Simulation summary

InGa<sub>3</sub>Se<sub>4</sub> [P3m1] by DFT-LDA -> softest optical mode frequency at q = 0 (negative if unstable) 23.87 cm⁻¹
BePbSSe [P3m1] by rev-vdW-DF2 -> V/N 24 Å³ per atom
SrAgSi<sub>3</sub> [I4mm] by PET-MAD-S 1.6 (machine-learned potential) -> elastic tensor component C<sub>44</sub> 46.58 GPa, Voigt-Reuss-Hill Poisson ratio ν<sub>VRH</sub> 0.312, polycrystalline longitudinal sound velocity 4.920 km s⁻¹, isotropic aggregate V<sub>S</sub> 2.570 km s⁻¹, Debye temperature from elastic wave velocities 316.9 K
ZrO<sub>2</sub> [P4<sub>2</sub>/nmc] by r²SCAN -> elastic tensor component C<sub>44</sub> 27.55 GPa, Voigt-Reuss-Hill Poisson ratio ν<sub>VRH</sub> 0.332 [measured: Poisson's ratio 0.32 (tetragonal, ceramic)]
half-Heusler ZrCoBi by PET-OMat-S (machine-learned potential) -> V/N 20 Å³ per atom
GeSi<sub>5</sub>N<sub>8</sub> [R-3m], (0001)-plane biaxial strain: +1.6% by GFN1-xTB (tight binding) -> calculated minimum direct band gap 1.900 eV
spinel FeCr<sub>2</sub>O<sub>4</sub>, (001)-plane biaxial strain: +2% by AM05 -> largest single-site spin moment (m<sub>max</sub>) 3.350 μ_B
fluorite-type SnO<sub>2</sub> by DFT-LDA -> relative energy vs. the P3221 polymorph -292.7 meV/atom